DFT results

Task: estimate the HSE result for a sulfur atom occupying an oxygen lattice site complexed with the oxygen self-interstitial in monoclinic hafnium dioxide.
Answer: association energy (S_{O}× + Oᵢ′′ -> (S_{O}–Oᵢ)′′, positive if bound) 0.57 eV

Task: estimate the HSE result for an yttrium atom occupying a zirconium lattice site complexed with fluorine in an interstitial position in monoclinic zirconium oxide (remark: Y_Zr–F_i can rearrange into a lower defect; F_i can rearrange into a lower defect).
Answer: association energy (E_F at midgap, positive if bound) 0.20 eV and association energy (E_F at the CBM, positive if bound) 0.20 eV

Q: What does HSE give for a carbon atom occupying an oxygen lattice site complexed with copper in an interstitial position in low quartz (silicon dioxide) (remark: C_O–Cu_i(+3) may not be converged; the host may rearrange around C_O–Cu_i(+3))?
A: The association energy (C_{O}•• + Cuᵢ• -> (C_{O}–Cuᵢ)•••, positive if bound) is -1.52 eV.